When Bi3 Rh1 Sr1 (space group Pmn2_1, No. 31) is calculated with r2SCAN+rVV10, the average partial charge on strontium by Bader partitioning is 1.39 e, the average partial charge on rhodium by Bader partitioning is -0.74 e and the average partial charge on bismuth by Bader partitioning is -0.22 e.
We ran DFT (r2SCAN) on C1 Ge2 Sc4 (space group I4/mmm, No. 139) (remark: metallic, and in good metals electrons carry most of the heat) and found that its Pugh's ductility index (B/G) is 1.42, its longitudinal sound velocity v_L is 6.69 km s⁻¹, its transverse sound velocity is 4.03 km s⁻¹, its average speed of sound is 4.46 km s⁻¹, its Debye temperature is 497 K and its κ_min is 1.2 W/mK.